DFT results

r²SCAN+rVV10 predicts that the (110) surface of Fe2Ni3Cu (space group P4/mmm) (10.5 Å film) has a net spin moment of 1.3 μB per atom. HISS gives Cs2SrMnBr6 (space group P-3m1) a net spin moment of 0.5 μB per atom. DFT (r2SCAN) predicts that the (100) surface of Fe2Co5Ge (space group Pbam) (4.9 Å film) has a net spin moment of 1.9 μB per atom. rVV10 predicts that a two-dimensional structure of VPtSe4 (space group C2/m) (layer number N = 1) has a net spin moment of 0.2 μB per atom. hybrid DFT (HSE06) predicts that Ru3Co4Cu (space group Cm) has a net spin moment of 1.2 μB per atom. DFT (r2SCAN) predicts that CrRuIrGa (space group F-43m) (remark: not the ground state) has a net spin moment of 0.5 μB per atom. rev-vdW-DF2 predicts that nickel phosphorus triselenide (space group R-3) (remark: not the ground state) has a net spin moment of 0.2 μB per atom. hybrid DFT (HSE06) predicts that NdScGe (space group I4/mmm) has a net spin moment of 1.3 μB per atom. r²SCAN+D3(BJ) gives a two-dimensional structure of Nb3ReSe8 (space group Cm) (layer number N = 1) (remark: doubtful) a net spin moment of 0.2 μB per atom. DFT (r2SCAN) predicts that V3Ru2Fe2 (space group R-3m) (remark: doubtful) has a net spin moment of 0.4 μB per atom. hybrid DFT (HSE06) gives a two-dimensional structure of CdMn2Br6 (space group P-31m) (2-layer stack) a net spin moment of 1.1 μB per atom. DFT (r2SCAN) predicts that half-Heusler TmNiSb has a net spin moment of 0.6 μB per atom. LDA+U predicts that Dy2CuGa (space group P4/mmm) (remark: not the ground state) has a net spin moment of 2.6 μB per atom. MGGAC gives a (100)-oriented surface of ScFe4As2 (space group P42/mnm) (d_slab = 3.5 Å) a net spin moment of 1.5 μB per atom. r²SCAN+D3(BJ) predicts that the (100) surface of Sr2CuGe2O7 (space group P-421m) (4.1 Å film) has a net spin moment of 0.1 μB per atom. DFT (PBEsol) gives FeRu4Co4Ni (space group P4/m) (remark: doubtful) a net spin moment of 0.8 μB per atom. DFT (r2SCAN) gives a (0001)-oriented surface of Nb2Co3Zn2 (space group R-3m) (d_slab = 12.6 Å) a net spin moment of 0.2 μB per atom. HISS gives a (100)-oriented surface of RuCoNi (space group C2/m) (d_slab = 10.5 Å) a net spin moment of 1.6 μB per atom. DFT (PBEsol) predicts that a (100)-oriented film of Fe4Pt2Pd2Ni (approximately 11 Å thick, indexed in the unit cell of the ordered structure) has a net spin moment of 1.5 μB per atom. DFT (PBEsol) predicts that a (100)-oriented surface of Cs2MoOF5 (space group I4mm) (d_slab = 12.9 Å) has a net spin moment of 0.1 μB per atom. DFT (PBEsol) predicts that a (001)-oriented film of AgSnMnTe3 (~9 Å thick, indexed on the ordered crystal's axes, outermost Te replaced by S) has a net spin moment of 0.7 μB per atom. DFT (PBEsol) gives a (010)-oriented surface of CoCu3 (space group C2/m) (d_slab = 3.7 Å) a net spin moment of 0.4 μB per atom. DFT (PBEsol) predicts that a (001)-oriented surface of Fe2Pd8Al (space group C2/m) (d_slab = 5.8 Å) has a net spin moment of 0.8 μB per atom. DFT (PBEsol) gives a (100)-oriented film of SmCoGe (ca. 11 Å thick, outermost germanium exchanged for lead) (remark: doubtful) a net spin moment of 1.8 μB per atom.